First-principles data

Compound & Symmetry & System & Method & Result & expt. \\
\hline
rhombohedral AlMoO3 & R-3 & - & r2SCAN+U+rVV10 & theoretical density 5.63 g/cm^3 & - \\
rhombohedral Mg2NiRhO6 & R3 & - & r2SCAN+U & theoretical density 5.07 g/cm^3; E_hull (compound itself excluded from the hull) 86 meV atom⁻¹; N(EF) 0.06 per eV per atom & - \\
rhombohedral Li2SiTeO6 & R3 & - & r2SCAN+rVV10 & theoretical density 4.55 g/cm^3; E_hull (compound itself excluded from the hull) 23 meV atom⁻¹; cohesive energy of the solid 4.87 eV atom⁻¹ & - \\
monoclinic WNi2Os3 & P2_1/m & - & GGA-PBE & theoretical density 17.95 g/cm^3; E_hull (compound itself excluded from the hull) 17 meV atom⁻¹; cohesive energy of the solid 7.24 eV atom⁻¹; N(EF) 0.58 per eV per atom & - \\
spinel CoCr2O4 & Fd-3m & - & r2SCAN+U & theoretical density 5.18 g/cm^3; E_hull (compound itself excluded from the hull) -81 meV atom⁻¹ & density = 5.14 g/cm³ (298 K) \\
triclinic Mg2NiF7 & P-1 & - & r2SCAN+U & theoretical density 3.63 g/cm^3; E_hull (compound itself excluded from the hull) 40 meV atom⁻¹ & - \\
hexagonal Ge2Sb2Te5 & P-3m1 & - & r2SCAN+rVV10 & theoretical density 6.34 g/cm^3; cohesive energy of the solid 3.00 eV atom⁻¹ & density = 6.35 g/cm³ (trigonal, single crystal, X-ray density) \\
tetragonal CsMn2F6 & I-4m2 & - & r2SCAN+U & theoretical density 4.15 g/cm^3; E_hull (compound itself excluded from the hull) 88 meV atom⁻¹ & - \\
orthorhombic CaClF & Pnma & - & GGA-PBE & theoretical density 2.46 g/cm^3; cohesive energy of the solid 4.65 eV atom⁻¹ & - \\
monoclinic Na2Cr3As3 & Pm & - & r²SCAN & theoretical density 4.33 g/cm^3; E_hull (compound itself excluded from the hull) 38 meV atom⁻¹; cohesive energy of the solid 3.03 eV atom⁻¹; N(EF) 0.18 per eV per atom & - \\
monoclinic Li2NiB3 & P2_1/m & no spin & r²SCAN & theoretical density 2.99 g/cm^3; cohesive energy of the solid 4.50 eV atom⁻¹; N(EF) 0.244 per eV per atom & - \\
orthorhombic LuCu2RhS4 & Pmc2_1 & - & r²SCAN & theoretical density 6.30 g/cm^3; E_hull (compound itself excluded from the hull) 86 meV atom⁻¹; cohesive energy of the solid 4.62 eV atom⁻¹ & - \\
rhombohedral Rb2LiAlF6 & R3 & - & r²SCAN & theoretical density 3.24 g/cm^3; E_hull (compound itself excluded from the hull) 134 meV atom⁻¹; cohesive energy of the solid 4.52 eV atom⁻¹ & - \\
KTl2HgI5 & Cmc21 & - & r2SCAN+rVV10 & theoretical density 5.64 g/cm^3; E_hull (compound itself excluded from the hull) 55 meV atom⁻¹; cohesive energy of the solid 2.29 eV atom⁻¹ & - \\
cubic Rb2AgIrBr6 & Fm-3m & - & r²SCAN & theoretical density 5.26 g/cm^3; E_hull (compound itself excluded from the hull) 31 meV atom⁻¹; cohesive energy of the solid 2.98 eV atom⁻¹ & - \\
CsTiCl3 & Imm2 & - & r2SCAN+rVV10 & theoretical density 3.52 g/cm^3; E_hull (compound itself excluded from the hull) 19 meV atom⁻¹; cohesive energy of the solid 4.05 eV atom⁻¹ & - \\